Computed values

Crystal & Symmetry & Theory & Remark & Result \\
\hline
CuScSeS & C2/m & r2SCAN meta-GGA & - & square root of the per-axis mean-square displacement (MSD) of Cu at 0 K 0.051 angstrom; square root of the per-axis mean-square displacement (MSD) of Sc at 0 K 0.047 angstrom; square root of the per-axis mean-square displacement (MSD) of Se at 0 K 0.041 angstrom; square root of the per-axis mean-square displacement (MSD) of S at 0 K 0.049 angstrom \\
monoclinic chromium tetraphosphide & #15 & r2SCAN meta-GGA & - & square root of the per-axis mean-square displacement (MSD) of Cr at 0 K 0.038 angstrom; square root of the per-axis mean-square displacement (MSD) of P at 0 K 0.044 angstrom \\
tetragonal Cs-Ca-Eu-Bi compound Cs2CaEuBi2 & #115 & r2SCAN+rVV10 & - & square root of the per-axis mean-square displacement (MSD) of Cs at 0 K 0.056 angstrom; square root of the per-axis mean-square displacement (MSD) of Ca at 0 K 0.057 angstrom; square root of the per-axis mean-square displacement (MSD) of Eu at 0 K 0.042 angstrom; square root of the per-axis mean-square displacement (MSD) of Bi at 0 K 0.040 angstrom \\
Ba3(BO3)P & P63/mmc & r2SCAN meta-GGA & - & square root of the per-axis mean-square displacement (MSD) of Ba at 0 K 0.040 angstrom; square root of the per-axis mean-square displacement (MSD) of B at 0 K 0.055 angstrom; square root of the per-axis mean-square displacement (MSD) of P at 0 K 0.060 angstrom; square root of the per-axis mean-square displacement (MSD) of O at 0 K 0.063 angstrom \\
rhombohedral strontium zirconium oxide (Sr2Zr7O16) & #148 & r2SCAN meta-GGA & - & square root of the per-axis mean-square displacement (MSD) of Sr at 0 K 0.038 angstrom; square root of the per-axis mean-square displacement (MSD) of Zr at 0 K 0.032 angstrom; square root of the per-axis mean-square displacement (MSD) of O at 0 K 0.054 angstrom \\
rhombohedral manganese scandium zirconium sulfide (MnSc2ZrS6) & #146 & r2SCAN meta-GGA & - & square root of the per-axis mean-square displacement (MSD) of Mn at 0 K 0.052 angstrom; square root of the per-axis mean-square displacement (MSD) of Sc at 0 K 0.048 angstrom; square root of the per-axis mean-square displacement (MSD) of Zr at 0 K 0.040 angstrom; square root of the per-axis mean-square displacement (MSD) of S at 0 K 0.052 angstrom \\
rhombohedral Sb8 Te9 & #166 & r2SCAN+rVV10 & - & square root of the per-axis mean-square displacement (MSD) of Sb at 0 K 0.044 angstrom; square root of the per-axis mean-square displacement (MSD) of Te at 0 K 0.041 angstrom \\
Ruddlesden–Popper Sr3Ti2O7 & I4/mmm & r2SCAN meta-GGA & - & square root of the per-axis mean-square displacement (MSD) of Sr at 0 K 0.040 angstrom; square root of the per-axis mean-square displacement (MSD) of Ti at 0 K 0.039 angstrom; square root of the per-axis mean-square displacement (MSD) of O at 0 K 0.060 angstrom \\
trigonal calcium tantalum gallium silicate & #150 & r2SCAN meta-GGA & - & square root of the per-axis mean-square displacement (MSD) of Ca at 0 K 0.056 angstrom; square root of the per-axis mean-square displacement (MSD) of Ga at 0 K 0.038 angstrom; square root of the per-axis mean-square displacement (MSD) of Ta at 0 K 0.029 angstrom; square root of the per-axis mean-square displacement (MSD) of Si at 0 K 0.043 angstrom; square root of the per-axis mean-square displacement (MSD) of O at 0 K 0.059 angstrom \\
monoclinic Co1 Ni2 O8 P2 & #4 & r2SCAN+U & - & square root of the per-axis mean-square displacement (MSD) of Ni at 0 K 0.040 angstrom; square root of the per-axis mean-square displacement (MSD) of Co at 0 K 0.041 angstrom; square root of the per-axis mean-square displacement (MSD) of P at 0 K 0.039 angstrom; square root of the per-axis mean-square displacement (MSD) of O at 0 K 0.054 angstrom \\
orthorhombic Cu1 Ir1 S4 Si1 & #74 & r2SCAN meta-GGA & - & square root of the per-axis mean-square displacement (MSD) of Cu at 0 K 0.047 angstrom; square root of the per-axis mean-square displacement (MSD) of Ir at 0 K 0.026 angstrom; square root of the per-axis mean-square displacement (MSD) of Si at 0 K 0.047 angstrom; square root of the per-axis mean-square displacement (MSD) of S at 0 K 0.043 angstrom \\
HfZrGe2O8 & I-4m2 & r2SCAN meta-GGA & - & square root of the per-axis mean-square displacement (MSD) of Hf at 0 K 0.027 angstrom; square root of the per-axis mean-square displacement (MSD) of Zr at 0 K 0.031 angstrom; square root of the per-axis mean-square displacement (MSD) of Ge at 0 K 0.032 angstrom; square root of the per-axis mean-square displacement (MSD) of O at 0 K 0.056 angstrom \\
rhombohedral cesium neodymium sulfide (CsNdS2) & #166 & r2SCAN+rVV10 & - & square root of the per-axis mean-square displacement (MSD) of Cs at 0 K 0.047 angstrom; square root of the per-axis mean-square displacement (MSD) of Nd at 0 K 0.036 angstrom; square root of the per-axis mean-square displacement (MSD) of S at 0 K 0.053 angstrom \\
Mg3B7O13F boracite & - & r2SCAN meta-GGA & - & square root of the per-axis mean-square displacement (MSD) of Mg at 0 K 0.051 angstrom; square root of the per-axis mean-square displacement (MSD) of B at 0 K 0.048 angstrom; square root of the per-axis mean-square displacement (MSD) of O at 0 K 0.048 angstrom; square root of the per-axis mean-square displacement (MSD) of F at 0 K 0.061 angstrom \\
monoclinic holmium orthoniobate & #15 & r2SCAN meta-GGA & - & square root of the per-axis mean-square displacement (MSD) of Ho at 0 K 0.030 angstrom; square root of the per-axis mean-square displacement (MSD) of Nb at 0 K 0.032 angstrom; square root of the per-axis mean-square displacement (MSD) of O at 0 K 0.055 angstrom \\
orthorhombic scandium palladium silicide (Sc5Pd4Si6) & #71 & r2SCAN meta-GGA & - & square root of the per-axis mean-square displacement (MSD) of Sc at 0 K 0.045 angstrom; square root of the per-axis mean-square displacement (MSD) of Pd at 0 K 0.036 angstrom; square root of the per-axis mean-square displacement (MSD) of Si at 0 K 0.047 angstrom \\
triclinic silver copper fluoride (AgCuF3) & #2 & r2SCAN meta-GGA & - & square root of the per-axis mean-square displacement (MSD) of Ag at 0 K 0.050 angstrom; square root of the per-axis mean-square displacement (MSD) of Cu at 0 K 0.043 angstrom; square root of the per-axis mean-square displacement (MSD) of F at 0 K 0.071 angstrom \\
rutile tin(IV) oxide & #136 & r2SCAN meta-GGA & - & square root of the per-axis mean-square displacement (MSD) of Sn at 0 K 0.029 angstrom; square root of the per-axis mean-square displacement (MSD) of O at 0 K 0.053 angstrom \\
X2 phase yttrium monosilicate & - & r2SCAN meta-GGA & - & square root of the per-axis mean-square displacement (MSD) of Y at 0 K 0.036 angstrom; square root of the per-axis mean-square displacement (MSD) of Si at 0 K 0.040 angstrom; square root of the per-axis mean-square displacement (MSD) of O at 0 K 0.057 angstrom \\
hexagonal Ba5 F1 O12 V3 & #176 & r2SCAN meta-GGA & - & square root of the per-axis mean-square displacement (MSD) of Ba at 0 K 0.039 angstrom; square root of the per-axis mean-square displacement (MSD) of V at 0 K 0.040 angstrom; square root of the per-axis mean-square displacement (MSD) of O at 0 K 0.067 angstrom; square root of the per-axis mean-square displacement (MSD) of F at 0 K 0.080 angstrom \\
monoclinic potassium bisulfide & #11 & r2SCAN meta-GGA & - & square root of the per-axis mean-square displacement (MSD) of K at 0 K 0.070 angstrom; square root of the per-axis mean-square displacement (MSD) of H at 0 K 0.191 angstrom; square root of the per-axis mean-square displacement (MSD) of S at 0 K 0.072 angstrom \\
orthorhombic barium manganese oxide (BaMn2O3) & #71 & r2SCAN+U & - & square root of the per-axis mean-square displacement (MSD) of Ba at 0 K 0.037 angstrom; square root of the per-axis mean-square displacement (MSD) of Mn at 0 K 0.043 angstrom; square root of the per-axis mean-square displacement (MSD) of O at 0 K 0.061 angstrom \\
orthorhombic Ge2 Mg6 Si1 & #71 & r2SCAN meta-GGA & - & square root of the per-axis mean-square displacement (MSD) of Mg at 0 K 0.060 angstrom; square root of the per-axis mean-square displacement (MSD) of Ge at 0 K 0.042 angstrom; square root of the per-axis mean-square displacement (MSD) of Si at 0 K 0.052 angstrom \\
monoclinic Cu3 P1 S1 Se3 & #8 & r2SCAN meta-GGA & - & square root of the per-axis mean-square displacement (MSD) of Cu at 0 K 0.053 angstrom; square root of the per-axis mean-square displacement (MSD) of P at 0 K 0.047 angstrom; square root of the per-axis mean-square displacement (MSD) of Se at 0 K 0.042 angstrom; square root of the per-axis mean-square displacement (MSD) of S at 0 K 0.051 angstrom \\
tetragonal Ba2 F2 Fe2 O1 S2 & #139 & r2SCAN meta-GGA & - & square root of the per-axis mean-square displacement (MSD) of Ba at 0 K 0.037 angstrom; square root of the per-axis mean-square displacement (MSD) of Fe at 0 K 0.049 angstrom; square root of the per-axis mean-square displacement (MSD) of O at 0 K 0.062 angstrom; square root of the per-axis mean-square displacement (MSD) of S at 0 K 0.053 angstrom; square root of the per-axis mean-square displacement (MSD) of F at 0 K 0.064 angstrom \\
CuCd2GaTe4 & I-42m & r2SCAN+rVV10 & - & square root of the per-axis mean-square displacement (MSD) of Cu at 0 K 0.054 angstrom; square root of the per-axis mean-square displacement (MSD) of Cd at 0 K 0.047 angstrom; square root of the per-axis mean-square displacement (MSD) of Ga at 0 K 0.047 angstrom; square root of the per-axis mean-square displacement (MSD) of Te at 0 K 0.041 angstrom \\
monoclinic O2 Sc1 Te1 Y1 & #11 & r2SCAN meta-GGA & - & square root of the per-axis mean-square displacement (MSD) of Y at 0 K 0.036 angstrom; square root of the per-axis mean-square displacement (MSD) of Sc at 0 K 0.043 angstrom; square root of the per-axis mean-square displacement (MSD) of O at 0 K 0.054 angstrom; square root of the per-axis mean-square displacement (MSD) of Te at 0 K 0.039 angstrom \\
rhombohedral Fe2 O12 P3 Sn1 & #167 & r2SCAN+U & Force constants that were fitted to randomly displaced supercells do give a clearly imaginary mode, which these waves may have missed & square root of the per-axis mean-square displacement (MSD) of Fe at 0 K 0.040 angstrom; square root of the per-axis mean-square displacement (MSD) of Sn at 0 K 0.038 angstrom; square root of the per-axis mean-square displacement (MSD) of P at 0 K 0.040 angstrom; square root of the per-axis mean-square displacement (MSD) of O at 0 K 0.062 angstrom \\
monoclinic Ca2 Ga1 Ge1 N1 & #11 & r2SCAN meta-GGA & - & square root of the per-axis mean-square displacement (MSD) of Ca at 0 K 0.051 angstrom; square root of the per-axis mean-square displacement (MSD) of Ga at 0 K 0.043 angstrom; square root of the per-axis mean-square displacement (MSD) of Ge at 0 K 0.044 angstrom; square root of the per-axis mean-square displacement (MSD) of N at 0 K 0.062 angstrom \\
monoclinic barium iridium oxide (Ba4Ir3O10) & #14 & r2SCAN meta-GGA & - & square root of the per-axis mean-square displacement (MSD) of Ba at 0 K 0.038 angstrom; square root of the per-axis mean-square displacement (MSD) of Ir at 0 K 0.027 angstrom; square root of the per-axis mean-square displacement (MSD) of O at 0 K 0.059 angstrom \\
Li3AlH6 & R-3 & r2SCAN meta-GGA & - & square root of the per-axis mean-square displacement (MSD) of Li at 0 K 0.094 angstrom; square root of the per-axis mean-square displacement (MSD) of Al at 0 K 0.055 angstrom; square root of the per-axis mean-square displacement (MSD) of H at 0 K 0.140 angstrom \\
SrPdIn & Pnma & r2SCAN meta-GGA & - & square root of the per-axis mean-square displacement (MSD) of Sr at 0 K 0.045 angstrom; square root of the per-axis mean-square displacement (MSD) of Pd at 0 K 0.044 angstrom; square root of the per-axis mean-square displacement (MSD) of In at 0 K 0.041 angstrom \\